With r2SCAN, we obtain for CrIrAl2 (Fm-3m, No. 225) a reflectance at a wavelength of 450 nm of 38 %, a reflectance at a wavelength of 550 nm of 38 %, a reflectance at a wavelength of 633 nm of 40 % and a reflectance at a wavelength of 650 nm of 41 %.
With r2SCAN, we obtain for ScGa(BO3)2 (R-3, No. 148) a B/G of 1.94, a longitudinal wave velocity of 8.89 km/s, a speed of sound (transverse waves) of 4.91 km/s, an average speed of sound of 5.48 km/s, a T_D of 776 K and a glass limit of κ_lat of 2.4 W/mK.
Calculations on Sr3Ge2As4 (P21/c, No. 14) with r2SCAN+rVV10 yield a VB1–VB2 splitting of 0.12 eV.
Calculations on ScAm3O6 (R-3, No. 148) with r2SCAN yield a total magnetic moment per atom of 1.80 μB per atom.
With r2SCAN, we obtain for Ta5Mo4Mn (P4/mmm, No. 123) a mean Bader basin volume V_Bader of Ta of 15.4 Å^3, a mean Bader basin volume V_Bader of Mo of 17.6 Å^3 and a mean Bader basin volume V_Bader of Mn of 14.6 Å^3.
Calculations on CrRe2Se4 (P1, No. 1) with r2SCAN yield a formation enthalpy of -0.48 eV/atom.
Calculations on ordered SrMg1.5Zn0.5 (R-3m, No. 166) with r2SCAN yield an interband ε_2 at 0.5 eV of 73, an interband ε_2 at 0.75 eV of 55, an interband ε_2 at 1 eV of 34, an interband ε_2 at 1.25 eV of 21, an interband ε_2 at 1.5 eV of 15 and an interband ε_2 at 2 eV of 6.2.
Calculations on Zr2CdIn (Cmmm, No. 65) with r2SCAN yield a 5p-projected electron count per In site in the occupied bands of 2.5 and a normalized first moment of the occupied In 5p projected density of states about E_F of -2.53 eV.
With r2SCAN, we obtain for Mg5In2Sn4 (P2/m, No. 10) a Mg–Sn nearest-neighbor distance of 2.97 Å, a Mg–Mg nearest-neighbor distance of 3.02 Å and a Mg–In nearest-neighbor distance of 3.12 Å.
With r2SCAN+U+rVV10, we obtain for ordered Rb0.5K0.5CoBr3 (C2/c, No. 15) an electric field gradient (EFG) V_zz at rubidium nuclei of -2.31 ×10²¹ V/m², a quadrupole asymmetry parameter for rubidium of 0.98, a Rb quadrupolar coupling constant C_Q (absolute value) of 7.46 MHz, a Rb NQR frequency ν_NQR (highest line) of 4.29 MHz, an electric field gradient (EFG) V_zz at potassium nuclei of -0.63 ×10²¹ V/m² and a quadrupole asymmetry parameter for potassium of 0.13.
With r2SCAN, we obtain for Fe2CoSn3 (Cmmm, No. 65) a hyperbolic window width of 0.00 eV and an average imaginary part of the interband relative permittivity (800–2500 nm) of 35.
Calculations on SrCuF4 (I41/a, No. 88) with r2SCAN yield an energy separation to the next valence band of the same spin of 0.00 eV.